Calculated properties

Within HISS, an N vacancy plus O close to the interface between Al$_2$SiO$_5$ and the (0001) face of GaN (d = 1.5 Å into GaN, interface 1: Ga-polar GaN(0001)/Al$_2$SiO$_5$) (remark: one site in one model; a metastable level in HSE06; the same calculation in HSE06 missed its lab check) is found to have a transition level above valence band of GaN (0/-1) of 3.99 eV.